Calculated properties

lanthanum oxyorthosilicate (La2SiO5) (No. 15), biaxial ε∥ = -3%, (001) plane; PBEsol; energy relative to the unstrained cell 11.25 meV/atom; mean in-plane stress, positive in tension -3.431 GPa